Task: estimate the r2SCAN+rVV10 result for the etch step (*O)3SiF + HF(g) → (*O)2SiF2 + *OH (HF breaking the Si-O back bond) on amorphous SiO₂ with an areal fluorine density of 4.1 atoms/nm² (fourfold-coordinated Si, initially 1.56 Å from F and 1.61/1.62/1.64 Å from its O neighbors, 1.64 Å bond dissociates, 1.45 nm² simulation cell) (remark: this method missed its lab check on barriers; one patch of a glass that a learned potential made; one site of one small amorphous model; the surface is metastable, as it has a lower form).
Answer: activation barrier (from the adsorbed state) 1.23 eV, transition-state energy (relative to the separated reactants) 0.90 eV, reverse barrier 2.13 eV and overall barrier (largest rise from any state to a later one) 1.23 eV